Calculated properties

| compound | symmetry | system | method | result |
|---|---|---|---|---|
| ThCr2Si2-type Ir2YSi2 | - | - | r2SCAN | resistivity at 300 K 18.0 μΩ cm |
| HgMgSi2As4 | #82 | - | r2SCAN | mean linear thermal expansion at 300 K 6.0 ppm/K; mean linear thermal expansion from 300 to 1000 K 6.7 ppm/K; fully quasi harmonic thermal expansion at 300 K 6.1 ppm/K; mean Gruneisen parameter at 300 K 0.75; thermal pressure at 300 K 1.2 MPa/K; zero point swelling 0.45 % of volume |
| NbSnS2 | #194 | - | r2SCAN | plasma energy (a) 5.0 eV; plasma energy (c) 2.1 eV |
| Mg3PtO8B2 | #12 | - | r2SCAN | highest polar longitudinal frequency 1504 cm-1 |
| AlBa3As3 | #64 | for T = 600 K | r2SCAN+rVV10 | median free path (heat carriers) 15 nm; median speed (heat carriers) 1.8 km/s; median lifetime (heat carriers) 7.0 ps |
| Ag2TiSiO5 | P4/nmm | - | r2SCAN | mean phonon frequency (Ag) 67 cm-1; mean phonon frequency (Ti) 338 cm-1; mean phonon frequency (Si) 569 cm-1; mean phonon frequency (O) 451 cm-1 |
| Al2GeO4F2 | Pnma | electrons | r2SCAN+SOC | Seebeck coefficient at 600 K (doping 1e+18 per cm³) -482 μV/K; Seebeck coefficient at 600 K (doping 1e+19 per cm³) -287 μV/K; Seebeck coefficient at 600 K (doping 1e+20 per cm³) -116 μV/K |
| scheelite-type silver pertechnetate | - | for T = 300 K | r2SCAN | median free path (heat carriers) 1.6 nm; median speed (heat carriers) 1.5 km/s; median lifetime (heat carriers) 1.3 ps |
| ZnMgTe2 | #8 | - | r2SCAN | powder d 14.2 pm/V; largest d with pump and harmonic polarised alike 29.5 pm/V; Miller ratio 0.100 pm/V |
| calcium magnesium orthosilicate olivine | - | - | r2SCAN | rms displacement at 298 K (Si, a) 0.069 Å; rms displacement at 298 K (Si, b) 0.067 Å; rms displacement at 298 K (Si, c) 0.058 Å; rms displacement at 298 K (O, a) 0.082 Å; rms displacement at 298 K (O, b) 0.078 Å; rms displacement at 298 K (O, c) 0.074 Å |
| PtGeS | #29 | - | r2SCAN | volume 17.1 Å³ per atom |
| Bi2Co2NbSc | #31 | - | r2SCAN | highest phonon frequency 291 cm-1; highest longitudinal phonon frequency at gamma 291 cm-1; mean phonon frequency 174 cm-1; Debye temperature of the mean phonon frequency 333 K; widest phonon gap 27 cm-1; zero point energy 32.3 meV/atom |